Within PBE+D3, silver iodide-IV (+3% (001) biaxial strain) is found to have a strain energy of 1.867 meV per atom and a direction-averaged in-plane stress σ_ip (positive for tension) of 0.269 GPa.
rutile SnO2 (P42/mnm) (+3.6% shear strain between [100] and [001]) was studied in PET-MAD-S 1.6 (machine-learned potential), where its strain energy equals 4.773 meV per atom and its shearing stress (τ) equals 3.519 GPa.
YBi2O4Cl (P4/mmm) (+2.25% biaxial strain in the (110) plane) was studied in DFT (LDA), where its strain energy equals 9.224 meV per atom and its direction-averaged in-plane stress σ_ip (positive for tension) equals 3.925 GPa.
Within GFN1-xTB (tight binding), Ru7Rh intermetallic (Amm2) (shear strain of +1.2% between the [001] and [100] directions) is found to have a strain energy of 0.841 meV per atom and a shearing stress (τ) of 1.589 GPa.
the copper aluminum titanium oxide CuAlTi2O6 (R3) (-1% uniaxial strain parallel to [1-100]) was studied in DFT (r2SCAN), where its strain energy equals 0.766 meV per atom and its applied uniaxial stress (σ > 0 for tension) equals -2.514 GPa.
Ge3Si5 (Pmm2) (+1.5% (001) biaxial strain) was studied in Tersoff (force field), where its strain energy equals 4.300 meV per atom and its direction-averaged in-plane stress σ_ip (positive for tension) equals 2.162 GPa.
Within PET-OMAD-S (machine-learned potential), Au4AgIn2Sn intermetallic (Pmm2) (-2.25% [100] uniaxial strain, lateral dimensions fixed) is found to have a strain energy of 2.654 meV per atom and an applied uniaxial stress (σ > 0 for tension) of -1.983 GPa.
Hf2ZrVO8 (Cmmm) (-2.4% biaxial strain in the (001) plane) was studied in DFT (r2SCAN) (remark: doubtful), where its strain energy equals 17.12 meV per atom.
Within DFT (r2SCAN), PbCl2 (Fm-3m) (-3% uniaxial strain along [110]) is found to have a strain energy of 2.280 meV per atom and an applied uniaxial stress (σ > 0 for tension) of -0.793 GPa.
SiGe7 (Pmm2) (under biaxial strain of +2% in the (100) plane, other dimensions fixed) was studied in Tersoff (force field), where its strain energy equals 10.42 meV per atom and its direction-averaged in-plane stress σ_ip (positive for tension) equals 3.588 GPa.
A two-dimensional crystal of MoSTe (-1.5% equibiaxial in-plane strain) was studied in DFT (LDA), where its strain energy equals 6.803 meV per atom and its average in-plane stress σ_2D (+ tensile, − compressive) equals -2.353 N/m.
Fe6PtCo intermetallic (P4/mmm) (-3% (110) biaxial strain) was studied in EAM (force field), where its strain energy equals 12.93 meV per atom and its direction-averaged in-plane stress σ_ip (positive for tension) equals -5.682 GPa.
NaSr2LaTi4O12 (P-42m) (under biaxial strain of +1.6% in the (001) plane, other dimensions fixed) was studied in PET-OMat-S (machine-learned potential), where its strain energy equals 6.918 meV per atom and its direction-averaged in-plane stress σ_ip (positive for tension) equals 5.556 GPa.
Within optB88-vdW, TaNbN2 (P-6m2) (-2% uniaxial strain along [0001]) is found to have a strain energy of 10.67 meV per atom and an applied uniaxial stress (σ > 0 for tension) of -15.44 GPa.
Within GFN1-xTB (tight binding), B20 cobalt monosilicide (+3.6% (001) biaxial strain) is found to have a strain energy of 27.66 meV per atom and a direction-averaged in-plane stress σ_ip (positive for tension) of 9.845 GPa.
Within PET-OMat-S (machine-learned potential), Y2VPO8 (I-4m2) (-3% biaxial strain in the (001) plane) is found to have a strain energy of 17.50 meV per atom and a direction-averaged in-plane stress σ_ip (positive for tension) of -7.663 GPa.